Computed values

DFT (PBEsol) predicts that L12 ScRh3 has a near-Fermi-level density of states (DOS, window half-width ≈ 0.2 eV) of 0.964 states/eV per atom, a mean Fermi speed of 3.920 10⁵ m/s, a ħω_p (directional average) of 5.974 eV and a direction-averaged resistivity scaling figure of merit (ρ0λ) of 7.037 10⁻¹⁶ Ω m².
DFT (r2SCAN) predicts that YScCTe (P-6m2, #187) (on the lattice of YScCSe) has a near-Fermi-level density of states (DOS, window half-width ≈ 0.2 eV) of 0.128 states/eV per atom.